Simulation summary

GGA-PBEsol gives a neutral vacancy on the oxygen sublattice (V_O) in tetragonal germania (24-atom cell) an average outward relaxation of the first-neighbor shell around the defect of -0.051 Å and a maximum host-atom displacement Δr_max of 0.110 Å.
GGA-PBE predicts that a neutral Zr-on-Hf antisite (site 3 of 3) in Hf3ZrCN3 in R3m (32-atom cell) has an average outward relaxation of the first-neighbor shell around the defect of 0.022 Å and a maximum host-atom displacement Δr_max of 0.027 Å.
GGA-PBE gives a neutral vacancy on the germanium sublattice (V_Ge) in HfSnGe2O8 in C222, no. 21 (36-atom cell) an average outward relaxation of the first-neighbor shell around the defect of 0.230 Å and a maximum host-atom displacement Δr_max of 0.588 Å.
PBE+D3(BJ) predicts that neutral antisite sulfur on the tellurium sublattice (S_Te) (3-fold site) in Bi4S3Te3 in P-1, no. 2 (30-atom cell) has an average outward relaxation of the first-neighbor shell around the defect of -0.034 Å and a maximum host-atom displacement Δr_max of 0.064 Å.